Calculations on Co(CO)3(NO)* dissociation to Co(CO)2(NO)* and CO* on the Si-terminated CoSi2(111) surface at a precoverage of 8.1 H nm⁻² (supercell area of 1.12 nm²) with rev-vdW-DF2 (remark: counts from the reactant's rearranged layer; the top may be too high, as its layer is in a higher form than the reactant's) yield a TS Co···C distance (bond cleavage) of 2.50 Å, an absolute value of the transition-state imaginary frequency, frozen slab of 100 cm-1, a transition-state net Bader charge of the adsorbate of -0.95 e and a ZPE correction to the forward barrier of -0.05 eV.